DFT results

[r2SCAN+rVV10//rev-vdW-DF2] reaction AlH3(N(CH3)3)* → AlH3* + N(CH3)3* on Al-terminated Al3Ti(110) precovered with 7.1 CH3 per nm², slab area 1.4 × 10⁻¹⁴ cm² per cell (remark: the same calculation in rev-vdW-DF2 missed its lab check on clean surfaces' barriers; the layer has a lower arrangement that the search missed; the search may have missed a lower arrangement of the layer; the layer is metastable): E_a,app (from the gas-phase reactant) = -0.79 eV, ΔE_a,app (covered − clean), with gas-phase reference states = 0.18 eV
[transition-state theory on r2SCAN+rVV10] W adatom (single) on W(110), top layer W_3Mo in composition (remark: not checked against measurements; the added element's arrangement is assumed): jump rate per path along the easiest diffusion direction at 25 °C = 0.00014 s⁻¹, jump rate per path along the easiest diffusion direction at 100 °C = 0.23 s⁻¹, jump rate per path along the easiest diffusion direction at 250 °C = 1100 s⁻¹, jump rate per path along the easiest diffusion direction at 400 °C = 130000 s⁻¹